First-principles data

| Crystal | Symmetry | measured | Functional | Remark | Formation energy [eV/atom] |
|---|---|---|---|---|---|
| YRu2P2 | #129 | - | DFT (r2SCAN) | - | -1.0 |
| RuCoNi2 | #44 | - | PET-OMat-S (machine-learned potential) | - | 0.1 |
| Sb2O3 | #59 | Sb2O3 (phase not stated): formation enthalpy -708.8 kJ/mol, or -1.469 eV/atom (298 K) | r2SCAN+rVV10 | doubtful: it includes the strain energy of another functional's geometry | -1.3 |
| O3-NaNiO2 | #166 | - | DFT (r2SCAN) | - | -1.4 |
| MoWAl2Co4 | #38 | - | DFT (PBEsol) | - | -0.1 |
| La2NiCu | #11 | - | vdW-DF2 | doubtful: it includes the strain energy of another functional's geometry | -0.3 |
| WReTe4 | Cmm2 | - | rev-vdW-DF2 | - | 0.1 |
| Al4B2N4AsP | #8 | - | DFT (PBEsol) | - | -0.8 |
| Heusler FeCo2In | Fm-3m | - | WC | doubtful: it includes the strain energy of another functional's geometry | 0.1 |
| CuInTe2 | I-42d | formation enthalpy -107.1 kJ/mol | DFT (LDA) | - | -0.1 |
| Ba2HfOS3 | #71 | - | WC | - | -2.3 |
| Ag4Cu3 | #139 | - | hybrid DFT (HSE06) | - | 0.1 |
| Au2CdSiS3Se | #8 | - | DFT (r2SCAN) | - | -0.4 |
| CaIr2Sn7 | #139 | - | optB88-vdW | doubtful: it includes the strain energy of another functional's geometry | -0.3 |
| Sc2Pd3ZnSi4 | P-4m2 | - | DFT (PBEsol) | - | -0.8 |
| NbHfSTe3 | #156 | - | optPBE-vdW | - | -0.7 |
| Ta2Mn3Al | Cmmm | - | rVV10 | doubtful: it includes the strain energy of another functional's geometry | -0.3 |
| Ag2AuIn4 | #12 | - | SevenNet-l3i5 (machine-learned potential) | doubtful: it relaxed to a cell whose proportions differ from the given one's by over 8% | -0.1 |
| BiNSe2F6 | #65 | - | DFT (PBEsol) | doubtful: it includes the strain energy of another functional's geometry | -1.1 |
| Ti2TaV3C4 | #164 | - | r2SCAN+rVV10 | - | -0.6 |
| PrAgO3 | R-3c | - | SOGGA | doubtful: the cells may be in different spin or electronic states, so their differences needn't come from the stated change | -1.7 |
| Ta2Nb2SiP7 | P1 | - | SCAN | doubtful: it includes the strain energy of another functional's geometry | -0.6 |
| ordered Sn0.5Si0.5O2 | #216 | - | SevenNet-l3i5 (machine-learned potential) | - | -2.0 |
| IrTi7 | #225 | - | DFT (PBEsol) | - | -0.1 |